{"compound": "In6Pb(14-50)", "space_group": "R-3, rhombohedral", "method": "r2SCAN", "work function [eV]": 3.82}